DFT results

* AgNi2Y6 (space group Immm), (100) face, ISPIN = 1: r²SCAN (remark: perhaps lowered by a distortion) specific surface energy 1.08 J m⁻²
* BaTi2Bi2 (space group I4/mmm), (104) surface: r²SCAN specific surface energy 0.67 J m⁻²
* Mg2N8Si5 (space group Cc), (10-1) face: r²SCAN (remark: may be polar) specific surface energy 2.36 J m⁻²
* AsGaPoZn (space group P3m1), (10-10) face: r²SCAN specific surface energy 0.38 J m⁻²
* B2HoRu (space group Pnma), (210) face: r²SCAN specific surface energy 2.18 J m⁻²
* manganese gallium nitride (space group Cmcm), (001) face: r²SCAN specific surface energy 1.54 J m⁻²
* Co15Ni2Pd (space group P-31m), (0001) face: r²SCAN specific surface energy 2.45 J m⁻²
* La2FeTiAsN3 (space group P4/nmm), (102) surface: r²SCAN specific surface energy 1.13 J m⁻²
* Cr5Te6 (space group P-31m), (11-21) surface: r²SCAN specific surface energy 0.43 J m⁻²
* InSbSn2 (space group Pmmn), (001) face: r²SCAN+rVV10 specific surface energy 0.63 J m⁻²
* Hf9Zn7 (space group Pm-3m), (310) face: r²SCAN specific surface energy 2.01 J m⁻²
* MnCu2 (space group I4/mmm), (103) surface: r²SCAN specific surface energy 1.78 J m⁻²
* zirconia (space group C2/m), (001) face: r²SCAN specific surface energy 1.05 J m⁻²; vs measured: ZrO2 (monoclinic, P21/c): mean surface energy 1.9 J/m² (surface enthalpy, derived from experimental data)
* manganese monogermanide (space group P6/mmm), (10-13) face: r²SCAN specific surface energy 1.32 J m⁻²
* Fe2MnSn (space group Cmcm), (100) face: r²SCAN specific surface energy 1.40 J m⁻²
* CoGeMn2 (space group I-4m2), (100) face: r²SCAN specific surface energy 1.79 J m⁻²
* AgAsHgK2Se (space group P-3m1), (11-20) face: r²SCAN+rVV10 specific surface energy 0.54 J m⁻²
* defect chalcopyrite ZnGa2Se4 (space group I-4), (102) surface: r²SCAN specific surface energy 0.53 J m⁻²
* Fe6Ga2Nb3Zr (space group P3m1), (0001) face: r²SCAN specific surface energy 2.28 J m⁻²
* C15 LaNi2, (311) face, ISPIN = 1: r²SCAN specific surface energy 1.04 J m⁻²
* orthorhombic LaFeO3 (space group Pnma), (112) surface: r²SCAN (remark: perhaps lowered by a distortion) specific surface energy 1.09 J m⁻²
* Co2Mg3 (space group P4_132), (100) face: r²SCAN specific surface energy 1.18 J m⁻²
* Fe16Hf3SbTi4 (space group P-43m), (110) face: r²SCAN specific surface energy 2.41 J m⁻²
* Mn3Pd (space group Pmmn), (100) face: r²SCAN specific surface energy 1.72 J m⁻²
* Ca2O6ReTi (space group P2_1/c), (011) face: r²SCAN specific surface energy 1.46 J m⁻²
* Mn4Nb3Si4Zr (space group Pm), (110) face: r²SCAN specific surface energy 2.38 J m⁻²
* PbS2Sn (space group R-3m), (10-14) face: r²SCAN+rVV10 specific surface energy 0.33 J m⁻²
* Rb4KBaMg8Ga8(NO)F48·2H2O (space group P1), (1-10) face: r²SCAN specific surface energy 0.55 J m⁻²
* Mn2Te3 (space group P-31c), (2-1-11) surface: r²SCAN specific surface energy 0.36 J m⁻²
* BiO2Zr2 (space group I4/mmm), (102) face: r²SCAN specific surface energy 1.05 J m⁻²
* V9InSn2 (space group P42/mmc), (001) surface: r²SCAN specific surface energy 1.91 J m⁻²
* CrGa3N3V5 (space group P3m1), (10-10) face: r²SCAN specific surface energy 1.49 J m⁻²